Calculated properties

Within hybrid DFT (HSE06), a cadmium-for-hafnium substitution in monoclinic HfO2 (No. 14) (charge -1, spin 1/2, about C1 symmetry, nucleus: Hf with 7 O at 2.08 to 2.16 Å, 2.08 Å from the atom with the most spin) (remark: this charge is never the stable one; the isotropic part lacks core polarization) is found to have an isotropic component of the ¹⁷⁷Hf hyperfine tensor of -22.0 MHz and a ¹⁷⁷Hf anisotropic hyperfine parameter b (A∥ = a + 2b) of 0.57 MHz.